Calculated properties

At the DFT (r2SCAN) level, Ti2Co7 [Fmmm] (remark: doubtful) shows a magnetic moment of 1.05 μB/atom. At the DFT (r2SCAN) level, Rb2AgHoF6 [P4/mmm] shows a magnetic moment of 0.39 μB/atom. At the DFT (r2SCAN) level, Fe3YCa2O8 [P4/mmm, #123] shows a magnetic moment of 1.02 μB/atom. According to hybrid DFT (HSE06), Al2Mn2Ba [I4/mmm, #139] has a magnetic moment of 0.00 μB/atom. At the hybrid DFT (HSE06) level, FeO [P63/mmc, #194] (spins up-up-down) (remark: doubtful: the cells may be in different spin or electronic states, so their differences needn't come from the stated change) shows a magnetic moment of 0.67 μB/atom. According to hybrid DFT (HSE06), Cu2MnSiSe4 [I-42m] has a magnetic moment of 0.62 μB/atom. According to hybrid DFT (HSE06), CdCrO6I [P-31c, #163] (spins alternating (0001) planes) has a magnetic moment of 0.00 μB/atom. According to DFT (PBEsol), CoFe3VZr [R3m, #160] (on the lattice of ZrNbFe3Co) (remark: doubtful) has a magnetic moment of 0.00 μB/atom. At the DFT (PBEsol) level, MnBeS2 [I-42d, #122] shows a magnetic moment of 0.00 μB/atom. At the optB88-vdW level, Ni4Nb2TaHfSi8 [I4mm, #107] (spins ferromagnetic) shows a magnetic moment of 0.00 μB/atom. According to hybrid DFT (HSE06), VLaSrO4 [Fmm2, #42] has a magnetic moment of 0.29 μB/atom. At the SOGGA level, CrKF6 [R-3, #148] (spins up-up-down) shows a magnetic moment of 0.04 μB/atom. At the OFR2 level, Fe7CoB4 [Amm2, #38] shows a magnetic moment of 1.18 μB/atom. At the DFT (PBEsol) level, MnY2S4 [Fd-3m, #227] shows a magnetic moment of 0.71 μB/atom. According to GAM, CoLuF5 [C2/c, #15] has a magnetic moment of 0.43 μB/atom. According to PBEsol+SOC, UFe2Ge2 [I4/mmm] (+1% uniaxial strain along [001]) has a magnetic moment of 0.16 μB/atom.